Si–N bond cleavage by F⁻ in the silicon nitride cluster model Si(NH2)3-NH2 in aqueous solution, 3 additional explicit water molecules, 1 M etchant, associative mechanism / PBE0-D3(BJ)/SMD//B3LYP-D4 (remark: this method missed its lab check; the change with temperature is unreliable; ωB97M-V's Si-N barriers are far below those from measured etch rates) / log10 of the pseudo-first-order Eyring rate constant per bond in s⁻¹ at 80 °C and 1 mol/L etchant: 0.0
iodine transfer from adsorbed SiFI to the Si-terminated (10-11) surface of hexagonal MoSi2 to form adsorbed SiF / r2SCAN+rVV10//rev-vdW-DF2 (remark: not checked against measurements; the surface itself rearranges) / reaction energy with each species adsorbed separately: -0.64 eV
t-phase HfO2 (space group P42/nmc) with 12.5 cation% Al and 12.5 cation% Ta, stress-free, Hf24Al4Ta4O64 SQS supercell, one configuration / HSE06 (remark: the same calculation in r2SCAN+rVV10 missed its lab check; the tetragonal cell is distorted, and is tetragonal only on average) / mean strain-clamped static permittivity, electronic plus ionic: 23.5 / smallest principal static relative permittivity, strain-clamped: 16.0 / intermediate principal low-frequency dielectric constant at constant strain, ionic plus electronic: 21.7 / largest principal static relative permittivity ε^S: 32.8
dissociation of SiIOC(CH3)(CHC(CH3)(O))* into acac* and SiI* on Ru/Si-terminated RuSi(110) (CsCl structure), acac: acetylacetonate / optB88-vdW//rev-vdW-DF2 (remark: the same calculation in rev-vdW-DF2 missed its lab check) / Ea from the adsorbed reactant: 0.55 eV
antipolar orthorhombic (Pbca) HfO2 doped with 3.12 cat.% Cd, charge-compensated by oxygen vacancies on 1.56% of the O sites, stress-free, Hf31CdO63 SQS supercell, one configuration / HSE06 on r2SCAN+rVV10 geometries (remark: not checked against measurements) / energy relative to the polar orthorhombic Pca2_1 phase: -12.2 meV per formula unit
Ru(0001) (clean surface), reaction HfCp(OMe)3 → C8H13HfO3* + H* (by C-H scission; HfCp(OMe)3 = (cyclopentadienyl)trimethoxohafnium) at a full inhibitor layer of bis(dimethylamino)dimethylsilane (bound by SiMe2(NMe2)2 → SiC6H17N2* + ½ H2; 1.9 per nm²), less one molecule per cell,, in-plane cell area 1.57 nm², pressure of the gas 10 Pa / transition-state theory on rev-vdW-DF2//r2SCAN+rVV10 (remark: not checked against measurements; with estimated vibrations) / Arrhenius activation energy of the surface reaction starting from the adsorbed state at 250 °C: 0.78 eV / log10 of the first-order rate constant for reaction of the adsorbed species, in s⁻¹, at 250 °C: 5.6 / log10(k_rev/s⁻¹) at 250 °C: 7.4 / log10 γ (γ = reaction probability per collision) at 250 °C: -3.7
EtOH adsorbed on amorphous Al2O3 with 7.2 F per nm², coverage 0.90 per nm², intact / r2SCAN+rVV10 (remark: one small patch, and a learned potential made the glass; the surface is metastable, as it has a lower form) / distortion energy of the surface on adsorption: 0.45 eV / adsorbate contribution to the deformation energy: 0.07 eV / interaction energy between the deformed adsorbate and the deformed surface: -2.22 eV / dispersion component of the adsorption energy from the nonlocal correlation functional: -0.21 eV
NH3-induced B–O bond rupture in aqueous solution for the borosilicate glass model B(OH)2-OSi(OH)3, 3 additional explicit water molecules, 1 M etchant, associative mechanism / PBE0-D3(BJ)/SMD//B3LYP-D4 (remark: this method missed its lab check) / largest free energy barrier at 25 °C measured from the reactants or any preceding minimum: 90.9 kJ mol⁻¹ / log10 of the pseudo-first-order Eyring rate constant per bond in s⁻¹ at 25 °C and 1 mol/L etchant: -3.1